First-principles data

Crystal  Symmetry  System  Method  Remark  Result
Au2Ba2Eu  P-3m1, trigonal  -  GGA-PBE  -  ρ 6.55 g/cm3; ΔE vs. competing phases 54 meV atom⁻¹; cohesion energy 2.96 eV per atom; DOS(EF) 0.79 per eV per atom
As6Co4Rb3W2 (001)  I4/mmm, tetragonal  non-spin-polarized  r²SCAN  -  electron work function 1.6 eV
InP on +0%-strained GaIn3As4 (cation first)  -  -  Ours   (PBE)  positive if it keeps its carrier in the second material  valence band offset 0.260 eV; offset between the conduction band minima 0.496 eV
Pb2Zn(BO3)2  R-3  -  vdW-DF3-opt2  -  E_form -1.9 eV per atom